Calculated properties

We ran r2SCAN+rVV10 on IrAg2Cu2Al5 (space group Cm) and found that its ΔHf is -0.27 eV atom⁻¹.
We ran HSE06 on NbW2Ge2Si4 (space group No. 42) and found that its ΔHf is -0.28 eV atom⁻¹.
When Hg3Zn2S5 (space group I-4m2) (+0.5% uniaxial strain along [001]) is calculated with Stillinger-Weber (force field), the ΔE vs. the undeformed cell is 0.096 meV atom⁻¹ and the σ_uniaxial (tensile > 0) is 0.272 GPa.
We ran PET-OMat-S (machine-learned potential) on PbSn2ZnTe4 (space group No. 25) (pressure: 1.5 GPa) and found that its atomic volume is 30.8 A^3/atom.